DFT results

- one Se atom on free-standing monolayer 1H-WS2 with a double S vacancy spanning both faces at minimum separation: HSE06-D3(BJ) on r²SCAN+rVV10 geometries (remark: r2SCAN+rVV10 missed the one such barrier measured; bonds of the sheet break open; assumes that the spin changes freely; partly strain, at r2SCAN+rVV10's lattice constant) permeation barrier across the sheet relative to the landing site 4.14 eV
- single Re adatom on freestanding 1H-MoS2 monolayer with a vertical O_S + O_S substitutional pair: rev-vdW-DF2 on r²SCAN+rVV10 geometries (remark: not checked against measurements; a trap on the path costs more to leave) through-sheet diffusion barrier from where the atom lands 1.70 eV
- single Sr atom on suspended single-layer 1T-PtSe2 with one V_Se in the top face: HSE06+rVV10 on r²SCAN+rVV10 geometries (remark: not checked against measurements) out-of-plane diffusion barrier across the sheet from the top side, from the landing site 2.97 eV, penetration barrier from below, relative to the landing site 2.53 eV
- free-standing monolayer 1H-MoS2 at 4% biaxial tension with two S vacancies, one in each face and as close as possible, plus one adsorbed In atom: HSE06+rVV10 on r²SCAN+rVV10 geometries (remark: not checked against measurements; the saddle is unconfirmed; assumes that the spin changes freely) through-sheet diffusion barrier from where the atom lands 0.92 eV
- single Re atom on suspended single-layer 1T-SnS2 with one V_S in the top face: rev-vdW-DF2 on r²SCAN+rVV10 geometries (remark: not checked against measurements; a trap on the path costs more to leave; from below, a trap on the path costs more to leave) out-of-plane diffusion barrier across the sheet from the top side, from the landing site 0.98 eV, penetration barrier from below, relative to the landing site 2.04 eV
- Si/graphene (single atom, free-standing sheet, C₆-ring vacancy with its 6 edge atoms replaced by O): r²SCAN+rVV10 (remark: r2SCAN+rVV10 missed the one such barrier measured; bonds of the sheet break open; assumes that the spin changes freely) permeation barrier across the sheet relative to the landing site 2.71 eV, penetration barrier relative to the lowest-energy binding site 2.79 eV
- one B atom on free-standing 1H-MoS2 monolayer containing one O_S substitution in the upper S sublayer: RPBE-D3(0) on r²SCAN+rVV10 geometries (remark: r2SCAN+rVV10 missed the one such barrier measured; bonds of the sheet break open; a trap on the path costs more to leave; only between two bound sites, not for getting free; partly strain, at r2SCAN+rVV10's lattice constant) penetration barrier from the upper side, relative to the initially adsorbed state 1.44 eV, barrier to pass through the sheet from where it lands, from below 1.51 eV
- single Pb adatom on freestanding monolayer graphene with a divacancy edged by 4 alternating N and O dopants: RPBE on r²SCAN+rVV10 geometries (remark: not checked against measurements) through-sheet diffusion barrier from where the atom lands 2.27 eV